{"formula": "KSbF6", "sg": "#163", "xc": "HSE06", "calculated smallest valence-to-conduction band separation at the same k-point [eV]": 8.04, "ρ [g cm⁻³]": 2.62, "lab value": "KSbF6 (cubic, Ia-3): density = 3.457 g/cm³"}